First-principles data

Calculations on a surface Ta atom (bonded to 5 N, and to O of the adsorbate; level with the adsorbate-free surface's top heavy atom; one of 2 alike) beside reacted O2 (split into 2 × O (on Ta)) on bare, distorted (100) surface of cubic TaN (coverage 0.65 per nm²) with r2SCAN on r2SCAN+rVV10 geometries (remark: the thin slab distorts; the surface is metastable, as it has a lower form; other products may be lower) yield a Bader effective charge of tantalum in the ground state of 2.39 e, a Q_Bader of Ta (final state, incl. core-hole charge) of 2.02 e and a spread of the Ta 4f7/2 initial-state shifts across like atoms (highest minus lowest) of 0.07 eV.